Computed values

Q: What does HISS give for V_O with 2 added H near the a-Al₂O₃/a-InGa₃Zn₂O₈ interface (in the amorphous InGa₃Zn₂O₈, 0.3 Å away from interface 1) (remark: one site in one model; one charge is only metastable; the same calculation in HSE06 missed its lab check)?
A: The thermodynamic transition level ε(+2/+1) relative to the valence band maximum of amorphous InGa₃Zn₂O₈ is 6.04 eV.

Q: What does TASK give for V_O with 2 added H near the a-HfO₂/a-InGa₃Zn₂O₈ interface (in the amorphous InGa₃Zn₂O₈, 2.5 Å away from interface 1) (remark: one site in one model; the glass itself may hold the carrier; the passivant doesn't stay bonded at the defect; includes a wider rearrangement of the stack; the same calculation in HSE06 missed its lab check)?
A: The thermodynamic transition level ε(+4/+2) relative to the valence band maximum of amorphous InGa₃Zn₂O₈ is 1.72 eV.